When Ga4Sb3P (space group P-43m) is calculated with PET-OMat-S (machine-learned potential), the excess enthalpy over a mechanical mixture of F-43m GaSb and F-43m GaP is 44.76 meV per atom. We ran PBE+D3 on Ga2SbP (space group P-4m2) and found that its excess enthalpy over a mechanical mixture of F-43m GaSb and F-43m GaP is 75.37 meV per atom.